Computed values

compound & symmetry & theory & ΔE$_f$ [eV/atom] \\
\hline
rhombohedral NbAgCo$_3$Ni & R3m, no. 160 & DFT-PBEsol & -0.05 \\